GGA-PBEsol gives Ag2PdSn (space group Pm) (+1.6% uniaxial strain along [100], other dimensions held) a DOS within ~0.2 eV of E<sub>F</sub> of 0.360 states/eV per atom, an E<sub>strain</sub> of 2.016 meV/atom and a uniaxial stress (+ tensile, − compressive) of 2.293 GPa.
GGA-PBE predicts that ZnS (space group P63mc) (+2.25% shear strain between [1-100] and [0001]) has an electron effective mass m* of 0.17 m_e. Experimentally, unstrained ZnS (phase not stated) has an electron mass of 0.28 m_e (at Γ).
EAM (force field) predicts that TiPt2Pd (space group P4mm) has a lowest zone-center optical phonon frequency (negative if imaginary) of 75.07 cm-1.
LDA predicts that GeSSe (space group Pc) has a reciprocal of the direction-averaged inverse hole effective mass of 0.497 m_e.
HSE predicts that AgSbS<sub>2</sub> (space group R3m) has a calculated band gap of 1.57 eV. Measurements on AgSbS2 (phase not stated) find a band gap of 1.72 eV.
GGA-PBE predicts that ordered Sc<sub>0.5</sub>Al<sub>0.5</sub>N (space group C2/m) (-3% uniaxial strain along [001]) has an average volume per atom of 9.9 A^3/atom.
PET-OMat-S (machine-learned potential) gives Pt<sub>3</sub>Ni<sub>3</sub>Ge<sub>2</sub>Si (space group Pm) (-1.5% biaxial strain in the (001) plane) an E<sub>strain</sub> of 3.478 meV/atom and a mean in-plane stress σ<sub>∥</sub> (positive = tensile) of -2.672 GPa.
LDA gives TiPtTe<sub>4</sub> (space group P2/m) an average volume per atom of 25.5 A^3/atom.
GGA-PBEsol gives CuAu-ordered Ga<sub>0.5</sub>Al<sub>0.5</sub>N (remark: without LO-TO splitting) a maximum zone-center phonon frequency (no LO-TO splitting) of 687 cm-1.
r²SCAN predicts that HfTaC<sub>2</sub> (space group P4/mmm) (at 15 GPa) has a calculated band gap of 0.00 eV.
GGA-PBEsol predicts that Li<sub>8</sub>TiO<sub>6</sub> (space group R-3) (remark: doubtful) has an electron effective mass m* of 3.68 m_e.
AM05 predicts that wurtzite AlSb (space group P6<sub>3</sub>mc) has a calculated band gap of 1.05 eV. As measured, AlSb (F-43m) has a band gap of 1.6 eV (300 K).